the reaction Ta((CH3)3CN)(N(CH3)2)2(NH2)* → Ta((CH3)3CN)(N(CH3)2)2* + NH2* on N-terminated ε-TaN(10-11) | r2SCAN+rVV10//rev-vdW-DF2 (remark: this method puts whole depositions too far uphill) | reaction energy with each species adsorbed separately: -1.17 eV
β-Si3N4(0001) with 6.0 F and 6.0 NH per nm², etch step (*N)2SiF2 + CHF3(g) → (*N)SiF3 + *N(CHF2) (CHF3 breaking the Si-N back bond; once the site has reacted with 1 HF; the site also has a dative bond to *NH2), 1.50 nm² cell | r2SCAN+rVV10 | Si-F distance at the transition state (a bond that the reaction forms): 1.73 Å | N-C distance at the transition state (a bond that the reaction forms): 2.51 Å | fluorine–carbon separation in the transition state for the bond that breaks: 2.23 Å | silicon–nitrogen separation in the transition state for the bond that breaks: 1.97 Å | lower bound on the magnitude of the TS imaginary frequency: 243 cm-1
exit-channel complex of the gas-phase RhCl₃ + GeH₃ → RhCl₂ + GeH₃Cl abstraction, S = 1/2 | ωB97X-D3(BJ) | d(Rh–Ge) of the additional bond between the reactants: 2.41 Å | Rh–Ge Mayer BO (additional inter-reactant bond): 0.56 | d(Rh–H) of the additional bond between the reactants: 1.69 Å | Rh–H Mayer BO (additional inter-reactant bond): 0.44 | Σq_Hirshfeld (atoms of reactant 1): -0.30 e | excess of spin-up over spin-down electrons on the first reactant's atoms: 1.00
the transition state of the gas-phase protolysis GeH4 + HN(CH3)2 → GeH3N(CH3)2 + H2, singlet path | ωB97X-D3(BJ) | bond-breaking Ge···H distance: 2.13 Å | Ge-H Mayer bond order (breaking bond): 0.41 | bond-breaking H···N distance: 1.18 Å | H-N Mayer bond order (breaking bond): 0.51 | Ge···N separation in the nascent bond: 1.98 Å | Mayer bond order (MBO) of the Ge–N bond being formed: 0.64
a-In-Zn-O (cation ratio In:Zn = 5:1), O atom (bonded to 4 In; 3.50 Å from the defect) at interstitial H (charge +1; as a hydroxyl; nearest metals In at 2.6 Å, In at 2.7 Å, In at 2.7 Å, In at 2.8 Å and In at 2.8 Å) | r2SCAN (remark: such values missed their lab check; a learned potential made the glass) | ¹⁷O NMR quadrupolar coupling parameter C_Q: -2.52 MHz | η (EFG): 0.31
hydroxylated HfO₂ (monoclinic) (1̄11), 2.3 terminal + 2.3 bridging OH/nm^2, reaction O-H* + Cu(hfac)(vtms) → O-Cu(vtms)* + Hhfac (first ligand exchange; vtms = vinyltrimethylsilane), slab model with a 1.31 nm² lateral cell | ωB97M-V//r2SCAN+rVV10 (remark: r2SCAN+rVV10 missed its lab check on barriers; a higher saddle may lie on the way; a lower path may exist) | transition-state energy relative to the separated reactants: -0.23 eV | reverse activation energy from the adsorbed products: 0.00 eV
aqueous conversion of [Mn(C2HO4)(H2O)4]⁺ (octahedral, sextet, ligand bound by 2 carboxyl O, protonated at carboxyl O) to [Mn(C2HO4)(H2O)5]⁺ (octahedral, sextet, ligand bound by 1 carboxyl O, protonated at carboxyl O), balanced by liquid water; ligand, in any protonation state: oxalate | ωB97M-V/SMD//B3LYP-D4 with 12 explicit outer waters and a learned potential's vibrations (remark: not checked against measurements; unsure by about 10 kJ/mol) | standard Gibbs energy change at 25 °C: 2.0 kJ mol⁻¹
C on Ga's site with added H near the interface of Al2O3 on GaN(0001), d = 3.3 Å into GaN, interface 1: Ga-polar GaN(0001)/Al₂O₃ | HISS (remark: one site in one model; the passivant doesn't stay bonded at the defect; includes a wider rearrangement of the stack; involves a charge at which the stack's own anions bond to each other; the same calculation in HSE06 missed its lab check) | thermodynamic charge-state transition energy (+4/+2) from the valence band top of GaN: 1.21 eV
adsorbate-free Ge(100) with buckled Ge-Ge dimers in a p(2×2) arrangement, C atom (in C3H8N; bonded to 3 H and N) of the adsorbed product of the step Hf(NEtMe)4 → Hf(NEtMe)3* + NEtMe*, at a coverage of 0.78/nm² | HSE06 ΔSCF on r2SCAN+rVV10 geometries (remark: not checked against measurements; the product may have lower forms) | core-level C 1s binding-energy shift relative to C bonded to 3 H and N in gaseous Hf(NEtMe)4, a mean over 4 such atoms: -0.69 eV
p(2×2) asymmetric-dimer phase of clean Si₀.₅Ge₀.₅(100), Cl atom (bonded to Ta; Cl-Ta 2.31 Å; one of 3 alike) of intact adsorbed TaCl5, at a coverage of 0.82/nm² | HSE06 ΔSCF on r2SCAN+rVV10 geometries (remark: its lab check passed, but had no case like this; one random arrangement of the alloy; partly dissociated, with a bond stretched by over 18%; less sure, as electrons probably drifted into a level that the hole pulls down) | Cl 2p3/2 core ionization energy (relative to the vacuum level of the surface with no adsorbate, calibrated using one experimental peak): 204.09 eV
Cl/NiSi₂(111) (adatom, Si-terminated surface, preadsorbed I at 6.1 nm⁻²), slab area 1.15 × 10⁻¹⁴ cm² per cell | RPBE//rev-vdW-DF2 (remark: the same calculation in rev-vdW-DF2 missed its lab check on clean surfaces) | adsorption energy ΔE_ads (exothermic negative): -2.66 eV | change in E_ads with respect to the pristine surface (positive = less strongly bound): 0.56 eV
a single V adatom on Cu(111) | r2SCAN+rVV10 | d_TS(ad–Cu), shortest, lowest-barrier hop: 2.43 Å | adatom height at the transition state of the easiest hop, relative to the clean surface's outermost atom: 1.96 Å | Bader charge at the saddle point of the lowest-barrier hop: 0.73 e | absolute value of the Hirshfeld-projected spin moment on the adatom, easiest-hop TS: 3.27 μ_B
a-Ga-Zn-O (cation ratio Ga:Zn = 1:5), O atom (bonded to 1 Ga and 3 Zn; 3.93 Å from the defect) at interstitial H (charge -1; as H on metal; nearest metals Zn at 1.6 Å, Zn at 1.8 Å, Zn at 3.0 Å, Zn at 3.0 Å and Zn at 3.2 Å) | LAK on r2SCAN geometries (remark: such values missed their lab check; a learned potential made the glass; usually not the lowest form at this charge; the sign means little, as η is near 1) | ¹⁷O NMR quadrupolar coupling parameter C_Q: -2.39 MHz
Pd3Be (space group Cmcm), (111) top surface, current along [1-10], single crystal with fully diffuse surfaces | r2SCAN + a Boltzmann size-effect model (remark: not checked against measurements; its bulk resistivity comes from a calculation that missed its lab check) | resistivity of a 5 nm wide square wire at 295 K: 31.1 μΩ·cm | resistivity of a 10 nm wide square wire at 295 K: 18.2 μΩ·cm | resistivity of a 20 nm wide square wire at 295 K: 11.6 μΩ·cm
copper at the symmetric [11̄0] tilt boundary Σ3 (112) of fcc aluminum, occupying Al lattice sites, 5.12 solutes per nm² | PBEsol + Landauer transport (remark: the same calculation in r2SCAN missed its lab check on pure metals' clean boundaries; may not be converged) | solute-induced increase in specific grain boundary resistance: 0.080 fΩ m² | resistance-area product: 0.376 fΩ m² | R̄: 36.0 % | Landauer conductance per unit area: 0.9569 ×10¹⁵ S/m²
unsupported 6-cation-layer slab model of the rutile (P42/mnm) TiO₂ (110) surface, p(2×1), clean surfaces, 1 Hf on Ti sites per 38 Å², dopants in the top cation layer | r2SCAN+rVV10 (remark: not checked against measurements) | average change in bond vectors upon doping, cation layer 1 counted from the surface near the dopants: 0.07 Å | average change in bond vectors upon doping, cation layer 2 counted from the surface near the dopants: 0.01 Å | average change in bond vectors upon doping, cation layer 3 counted from the surface near the dopants: 0.00 Å | average change in bond vectors upon doping, cation layer 4 counted from the surface near the dopants: 0.00 Å | average change in bond vectors upon doping, cation layer 5 counted from the surface near the dopants: 0.00 Å | average change in bond vectors upon doping, cation layer 6 counted from the surface near the dopants: 0.00 Å
a-Ga-Zn-O (cation ratio Ga:Zn = 5:1), O atom (neighbours Ga at 1.84 Å (which has 4 O), Ga at 1.93 Å (5 O), Zn at 1.97 Å (4 O)), pristine, quenched model 4, 1 eV broadening, energies calibrated against the measured ZnO peak | r2SCAN with half a core hole (remark: not checked against measurements; a learned potential made the glass) | O K-edge XAS peak cross-section (1st of 4 peaks): 1.15 Mb | O K-edge absorption cross section at the 2nd of 4 peaks: 1.22 Mb | O K-edge absorption cross section at the 3rd of 4 peaks: 0.75 Mb | O K-edge XAS peak cross-section (peak 4 of 4): 0.49 Mb
reaction of Ta(OH)Cl₄ with H₂O to form Ta(OH)₂Cl₃ and HCl in the gas phase | ωB97M-V//ωB97X-D3(BJ) (remark: this method missed its lab check on transition metals' reaction enthalpies) | enthalpy change of the reaction at 298 K: -6.5 kJ mol⁻¹ | reaction Gibbs energy Δ_rG at 100 °C and 1 bar: -6.6 kJ mol⁻¹ | reaction Gibbs energy Δ_rG at 200 °C and 1 bar: -6.8 kJ mol⁻¹ | reaction Gibbs energy Δ_rG at 300 °C and 1 bar: -7.0 kJ mol⁻¹ | reaction Gibbs energy Δ_rG at 400 °C and 1 bar: -7.3 kJ mol⁻¹
wurtzite AlN alloyed with Ca and Zr at 8.33% and 8.33% of the cation sites, respectively, Al₄₀Ca₄Zr₄N₄₈ SQS (one configuration), (0001) film strained biaxially by +3%, homogeneous +P to -P or reverse switching through the layered hexagonal structure | LDA (remark: not checked against measurements) | polarisation switching barrier: 141.2 meV per formula unit | total energy change on polarization reversal with the dopant configuration frozen: 7.7 meV per formula unit | P_s = ΔP/2 along the c axis: 103.7 μC/cm2
(111) CaF₂, reaction Ca* + 2 F* + H2(g) → Ca vacancy + CaHF(g) + HF(g) at a top Ca atom (originally bonded to 7 F), periodic surface cell, 1.52 nm² in area | HSE06-D3(BJ)//r2SCAN+rVV10 (remark: r2SCAN+rVV10 missed its lab check on which materials etch) | ΔE_rxn per atom removed (overall reaction): 8.55 eV
rutile germanium(IV) oxide, N replacing O adjacent to N replacing O, charge +1, spin 1/2, about C1 symmetry, nucleus: N with 1 N at 1.44 Å and 2 Ge at 1.92 to 1.93 Å, part of the defect and with the most spin | PBEsol on HSE06 geometries (remark: this charge is never the stable one) | ¹⁴N isotropic hyperfine coupling constant: 24.0 MHz | nitrogen-14 anisotropic hyperfine parameter (A∥ − a)/2: 31.2 MHz | C_Q(¹⁴N): -3.94 MHz | atomic spin population (Voronoi partitioning): 0.597 electrons
wolfram (W) (space group Im3̄m), random distribution of Zr on the W sublattice, defect-to-lattice-site ratio 12.0:100 | PBEsol | density: 17.9 g cm⁻³ | (V − V_perfect)/V_perfect at equal number of lattice sites (uncertainty ≥ 0.5 pp): 3.3 %
zirconium(IV) silicate (ZrSiO₄) (space group I4₁/amd), Pt hopping between interstitial positions, path: the lowest for long-range travel along one line, charge 0 | r2SCAN (remark: a rival form or path lies close; not checked against measurements) | migration barrier at a hydrostatic volumetric strain of -1.5%: 0.803 eV | migration barrier at a hydrostatic volumetric strain of +1.5%: 0.712 eV | migration energy at -2% biaxial strain in the (001) plane: 0.876 eV | migration energy at +2% biaxial strain in the (001) plane: 0.605 eV | diffusion barrier for the most favourable orientation under uniaxial [100] loading, strain -1%: 0.834 eV | diffusion barrier for the most favourable orientation under uniaxial [100] loading, strain +1%: 0.750 eV
isolated Co adatom on Ir(111) covered with 0.25 ML of O | r2SCAN+rVV10 (remark: this method missed its lab check on metal adatoms; functionals disagree on its spin; the added element's arrangement is assumed; one such structure, met by chance) | adsorption energy from the free atom, once it has entered or rearranged the surface: -4.304 eV
Li2Sn5 (space group P4/mbm), r2SCAN structure | r2SCAN | ρλ along the a axis at constant λ: 10.6 ×10⁻¹⁶ Ω m² | (ρ₀λ)_c, constant mean free path: 10.1 ×10⁻¹⁶ Ω m² | ρλ product (constant mean free path, from the direction-averaged conductivity): 10.4 ×10⁻¹⁶ Ω m²
junction of amorphous HfO₂ and amorphous SiO₂ between TiN(001) slabs with its oxygen content raised by 1.7 atoms per square nanometer, N atom (bonded to 1 H at 1.02 Å and 5 Ti at 2.13 to 2.29 Å; bonded to the added H; in the electrode's outer plane against the amorphous HfO2) at interstitial H (1.0 Å outside the electrode's outer plane against the amorphous HfO2) in a stack | LAK ΔSCF on r2SCAN geometries (remark: atoms' shifts narrowly missed their lab check; one small model of the interface; the stack has a lower, rebuilt form) | XPS binding-energy shift of N 1s from the same atom's defect-free value: 0.90 eV
bare InP (110) substrate, adsorbed atomic O, at a coverage of 0.68/nm² | r2SCAN on r2SCAN+rVV10 geometries | adsorbate-induced vacuum level shift relative to the adsorbate-free surface: 0.25 eV
hexagonal lanthanum sesquioxide (space group P3̄m1), interstitial H adjacent to Si replacing La, charge +1, spin 1/2, about C1 symmetry, nucleus: H with 1 O at 0.97 Å and 2 La at 2.79 to 2.82 Å, part of the defect, 2.79 Å from the atom with the most spin | HSE06 (remark: this charge is never the stable one; probably depends on the cell's size) | ¹H Fermi contact coupling: 0.20 MHz | ¹H dipolar hyperfine coupling T (A∥ = a_iso + 2T): 0.83 MHz | atomic spin population (Voronoi partitioning): 0.002 electrons
reaction Ni(iPr-dad)2(g) + Al(C2H5)3(g) → NiAl(s) + 2 iPr-dad(g) + 3/2 C2H4(g) + 3/2 C2H6(g), iPr-dad: 1,4-diisopropyl-1,4-diazabutadiene | r2SCAN+rVV10//rev-vdW-DF2 (remark: this method missed its lab check, putting depositions too far uphill) | electronic contribution to the reaction energy: -0.17 eV | reaction Gibbs energy at 200 °C with all gaseous species at partial pressures of 1 bar: -2.53 eV | reaction Gibbs energy at 300 °C with all gaseous species at partial pressures of 1 bar: -2.99 eV | reaction Gibbs energy at 400 °C with all gaseous species at partial pressures of 1 bar: -3.44 eV
CH₃OH* → CH₂OH* + H* on Ru(0001) precovered with 5.9 C₂H₅/nm², slab area 1.02 × 10⁻¹⁴ cm² per cell | optB88-vdW//rev-vdW-DF2 (remark: the same calculation in rev-vdW-DF2 missed its lab check on clean surfaces' barriers; the barrier may be too high, as the path starts above the reactants' lowest state) | activation energy (E_a) relative to the adsorbed reactant state: 1.25 eV | E_a of the reverse step, with the products adsorbed apart as the reference: 0.93 eV | E_TS relative to the gas-phase reactant: 0.86 eV
the gas-phase ligand exchange In(C2H5)2Cl + Zn(C2H5)2 → In(C2H5)3 + Zn(C2H5)Cl | CCSD(T)//ωB97X-D3(BJ) (remark: not checked against measurements) | enthalpy change of the reaction at 298 K: 5.1 kJ mol⁻¹
NiSi(010) (clean surface, Pnma indexing, b = shortest axis), surface Ni atom (bonded to H and 4 Si, and to C and B of the adsorbate; 0.2 Å above the adsorbate-free surface's top heavy atom) beside intact adsorbed BMe3, at a coverage of 0.89/nm² | PBEsol ΔSCF on r2SCAN+rVV10 geometries (remark: its lab check passed, but had no case like this; the thin slab distorts; the surface is metastable, as it has a lower form) | Ni 2p3/2 binding energy shift relative to the substrate peak: -0.55 eV